tetragonal CuAl2AsSe2 (I-4m2), (116) facet, terminated by CuAl2AsSe2 over CuAl2AsSe2, from the bulk band edges
functional: HSE06
ionization potential: 5.64 eV

orthorhombic zinc silicon nitride (Pna21), chromium-on-zinc substitution (Cr_Zn)
functional: HSE06
zero-phonon transition energy for electron capture by the q = +1 defect: 2.61 eV
reorganisation energy λ for electron capture by a centre of charge +1: 0.75 eV
average phonon energy for electron capture in charge state +1: 85 meV
lower bound on the HR factor for electron capture at charge +1: 8.8
classical activation energy for non-radiative electron capture by a centre of charge +1: 1.14 eV
emission peak energy for radiative electron capture in charge state +1: 1.86 eV